DFT results

* Fr2MgSeS in Ima2: HSE06 hybrid DFT ΔEf -1.32 eV atom⁻¹
* hexagonal zinc telluride in P63mc, Cr atom occupying a Zn lattice site (Cr(Zn)), substitution level 1/18: vdW-DF2 net spin magnetisation per cell 4.001 μ_B, largest local magnetic moment (spin contribution) 3.565 μ_B
* MgCd6Te7 in R3m, Al atom occupying a Cd lattice site (Al(Cd)) (site 1 of 6), substitution level 1/18: r2SCAN meta-GGA cell parameter a 4.631 Å, c 79.00 Å, average distance from the impurity site to the 4 nearest atoms 2.697 Å, volume change per atom 0.003 %
* Ir3Pt in P4/mmm, neutral Pt monovacancy (V(Pt)), 48 atoms/cell: TM N(E) within ~0.4 eV of EF 1.068 states/eV per atom
* Mo7W2Ir3Pt3Al9 in P1: r2SCAN meta-GGA ΔEf -0.24 eV atom⁻¹
* Ti4VC2N3 in R3m, Sn atom occupying a Ti lattice site (Sn(Ti)) (site 1 of 4), substitution level 1/16: optB88-vdW (remark: doubtful: it includes the strain energy of another functional's geometry) substitution energy E_sub 7.44 eV
* TaNbSn(100) surface in I4mm, 3.5 Å thick film: DFT (PBEsol) surface energy 2.18 J/m^2
* huntite CaMg3C4O12, Se atom occupying an O lattice site (Se(O)) (site 2 of 3), substitution level 1/24: HSE06 hybrid DFT substitution energy E_sub 5.39 eV
* BaSn2Te3(11-20) surface in P-3m1, 9.2 Å thick film: optB88-vdW (remark: doubtful: it includes the strain energy of another functional's geometry) surface energy 0.38 J/m^2
* ordered Si0.5Ge0.25Sn0.25(010) surface in Fmm2, 4.8-Å-thick slab passivated with hydrogen: PET-OMAD-S (machine-learned potential) surface energy γ relative to the bulk crystal and gas-phase H2 0.235 J/m^2
* Ni6CoPt in P-6m2: PBEsol+SOC N(E) within ~0.4 eV of EF 1.524 states/eV per atom, largest local magnetic moment (spin contribution) 1.862 μ_B, largest magnitude of the atomic orbital moment μL 0.092 μ_B
* Pd2Ge in P31m, Ti atom occupying a Pd lattice site (Ti(Pd)) (11-fold site), substitution level 1/18: r2SCAN meta-GGA substitution energy E_sub 0.06 eV
* MnNi3Ga in C2/c: DFT (PBEsol) (remark: without LO-TO splitting) maximum zone-center phonon frequency (no LO-TO splitting) 304 1/cm
* Ca2Ag8BiSb in P-4m2: r2SCAN+SOC N(E) within ~0.4 eV of EF 0.332 states/eV per atom
* VWRhPt in Pmmm, Cu atom occupying a Pt lattice site (Cu(Pt)), substitution level 1/8: r2SCAN meta-GGA N(E) within ~0.4 eV of EF 0.625 states/eV per atom
* BaCaPt2Ga2 in P-3m1: r2SCAN+D3(BJ) V/N 23.0 Å³ per atom